Calculated properties

Ca2GaInN2 (P4mm, No. 99), ytterbium dopant on a calcium site (Yb(Ca)) (site 1 of 2), 1-in-8 replacement / GAM / DOS within ~0.4 eV of E_F: 0.130 states/eV per atom